Computed values

| Compound | Case | Theory | Remark | Barrier to permeation (highest point of the easiest path through the glass, relative to the free gas) [eV] | Barrier to diffusion (highest point of the easiest path through the glass, relative to the lowest site) [eV] |
|---|---|---|---|---|---|
| SiO₂ in non-crystalline form | one Cl2 molecule, at one cell's bottleneck, in a ring of 9 Si and 9 O atoms, centred 2.46 Å from the nearest atom of the undisturbed glass, closest contact Cl to O 2.85 Å | rev-vdW-DF2 on r²SCAN+rVV10 geometries | not checked against measurements; a learned potential made the glass | 0.30 | 0.87 |